First-principles data

LDA on r2SCAN+rVV10 geometries run on a free-standing (100) film of 6 cation layers cut from polar orthorhombic (Pca21) Hf0.5Zr0.5O2, polar axis c, Hf and Zr in alternate planes, with 2 × (O replaced by NH) on each face per 26 Å² cell (remark: not checked against measurements; sensitive to the arrangement of H) finished: difference in vacuum energy level, positively poled face minus negatively poled face = -0.15 eV
PBEsol on r2SCAN+rVV10 geometries run on Pca2_1 HfO2 (111) slab in vacuum (5 cation layers), polar axis c, with 3 HCl taken up on each face per 45 Å² cell (remark: not checked against measurements; sensitive to the arrangement of H) finished: difference in vacuum energy level, positively poled face minus negatively poled face = -1.52 eV
LDA on r2SCAN+rVV10 geometries run on a free-standing (001) film of 6 cation layers cut from polar orthorhombic (Pca21) ZrO2, polar axis c, with 1 × (NH2⁻ added on the positive face and H⁺ added on the negative face) per 27 Å² cell (remark: not checked against measurements; sensitive to the arrangement of H) finished: difference in vacuum energy level, positively poled face minus negatively poled face = -1.35 eV